DFT results

B20 PtAl, Cu incorporated on the Al sublattice, substitution level 1/16 | GGA-PBEsol | density of electronic states g(E) within roughly 0.4 eV on either side of the Fermi level 0.312 states/eV per atom
YPd2Sn in P63/mmc, (10-10) surface, 11.8 Å film | optB86b-vdW (remark: doubtful: it includes the strain energy of another functional's geometry) | surface energy γ 1.66 J/m2
ordered Hf0.5Zr0.5Ni2 in #216, neutral vacancy on the Zr sublattice, 24-site supercell, all Δμ = 0 relative to the elemental phases | r²SCAN | energy of formation 0.84 eV
Pt5Al in P4/mmm, (110) surface, 9.8 Å film | r²SCAN+SOC | work function Φ 5.33 eV
Mg3Y2Au4 in P-3m1, (10-10) surface, 8.2 Å film | r²SCAN | work function Φ 3.41 eV
ordered GaP0.625As0.375 in #160, neutral Ga antisite on the P site (site 2 of 5), simulation box of 48 atoms | r²SCAN (remark: doubtful: the moment doesn't fit the electron count, so bands are partly filled on this k-mesh) | total spin magnetic moment of the cell 1 Bohr magnetons | maximum atom-resolved spin moment 0.139 Bohr magnetons
VMoF6 in #148 | GGA-PBEsol | formation energy per atom -2.51 eV per atom
InAl2BAs4 in #160 | HSE | computed direct gap Eg,dir 0.157 eV
Pb2Sn2MgCdSe6 in #5 | TPSS (remark: doubtful: it includes the strain energy of another functional's geometry) | ΔE_mix vs. Imm2 PbSnCdSe3 and Imm2 PbSnMgSe3 -0.910 meV atom⁻¹
Ni4ZnO5(100) surface in #12, t_film = 4.3 Å | HISS (remark: not the ground state) | maximum atom-resolved spin moment 1.559 Bohr magnetons
ZrIrP in #189 | rev-vdW-DF2 | density of electronic states g(E) within roughly 0.2 eV on either side of the Fermi level 0.710 states/eV per atom
HfTa3V8 in #156, Bi incorporated on the Ta sublattice (next to 4 Ta and 12 V), Bi doping level: 11.1% | r²SCAN | density of electronic states g(E) within roughly 0.4 eV on either side of the Fermi level 1.125 states/eV per atom
WTi2O6 in P-31m | HSE | density of electronic states g(E) within roughly 0.2 eV on either side of the Fermi level 0.189 states/eV per atom | spin polarization near the Fermi level 99.98 % | maximum atom-resolved spin moment 0.772 Bohr magnetons
Nb4NiInC2(11-20) surface in #187, t_film = 7.8 Å | r²SCAN | density of electronic states g(E) within roughly 0.2 eV on either side of the Fermi level 0.507 states/eV per atom
Ta4AlGe(100) surface in #97, t_film = 6.2 Å | PET-OMAD-S (machine-learned potential) | surface energy γ 2.79 J/m2
LaRhSb2 in #129 | GGA-PBEsol | lowest zone-center optical phonon frequency (negative if imaginary) 62.82 cm⁻¹
SnPt2SSe5 in Cm | r²SCAN+SOC (remark: doubtful: it includes the strain energy of another functional's geometry) | formation energy per atom -0.45 eV per atom
CsSnSb in #156, Bi incorporated on the Sb sublattice, substitution level 1/9 | SCAN+rVV10 (remark: doubtful: it includes the strain energy of another functional's geometry) | substitution energy E_sub 0.11 eV
CaYPt2(110) surface in #123, t_film = 12.2 Å | WC | computed energy gap 0.00 eV
Ag3SF2(010) surface in #71, t_film = 7.3 Å | optB88-vdW | computed energy gap 0.00 eV
V2CGe(11-20) surface in #194, t_film = 4.5 Å | r²SCAN | density of electronic states g(E) within roughly 0.2 eV on either side of the Fermi level 0.570 states/eV per atom
NiCo2Ge2 in #51, In incorporated on the Ge sublattice (9-fold site), substitution level 1/12 | HSEsol | density of electronic states g(E) within roughly 0.4 eV on either side of the Fermi level 0.333 states/eV per atom
AgAlGeS4 in I-4, neutral S vacancy, 35-atom cell | r²SCAN | mean radial displacement of the defect's first coordination shell (positive outward) -0.080 Å | largest displacement magnitude among host-lattice atoms 0.583 Å
gadolinium pyrogermanate in #12 | SCAN+rVV10 | CBM effective mass 0.41 mₑ